BEEF-vdW predicts that La3Ga6SiGe5 (space group R3) (remark: doubtful: it includes the strain energy of another functional's geometry) has a ΔH_mix relative to LaGa2Ge2 (P-3m1) and LaGa2Si2 (P-3m1) of 0.158 meV/atom.